Computed values

According to LDA, LiTaRuGe in F-43m, No. 216 (keeping the LiTaRuSn lattice) has a calculated smallest valence-to-conduction band gap at the same k-point of 1.517 eV.